Simulation summary

Formula & Space group & System & Functional & Remark & Result \\
\hline
4H-SiC & P63mc & C on Si's site next to interstitial H, 4H polytype, charge +1, Cs symmetry, local vibrational mode: the 3rd highest of 6 & HSE06 at r2SCAN's lattice & may lie within the host's longitudinal optical band & ω$_{harm}$ (96-site cell, 1 k-point) 1027 1/cm \\
wurtzite AlN with Gd on 41.7% of the cation sites & - & stress-free, one quasi-random Al28Gd20N48 cell, uniform polarization reversal through the layered hexagonal structure & r2SCAN+rVV10 & - & spontaneous polarization P$_s$ (half the switched charge along c) 102.2 μC/cm2; anion switching displacement relative to the cations (mean) 1.144 Å; effective charge per anion over the polarization reversal path -2.99 e \\
the gas-phase reaction As(OEt)3 → AsH(OEt)2 + MeCHO & - & - & transition-state theory on r2SCAN-D4//PBE0-D3(BJ) & not checked against measurements & common logarithm of the unimolecular rate coefficient in the high-pressure limit (s⁻¹), 200 °C -8.2; common logarithm of the unimolecular rate coefficient in the high-pressure limit (s⁻¹), 300 °C -4.5; common logarithm of the unimolecular rate coefficient in the high-pressure limit (s⁻¹), 400 °C -1.9 \\
1,3-dimethylimidazol-2-ylidene adsorbed on bare Ru(0001) & - & undissociated, 0.99 molecules/nm² & vdW-DF2 & - & shortest interfacial C-Ru bond, adsorbate C to substrate Ru 2.18 Å \\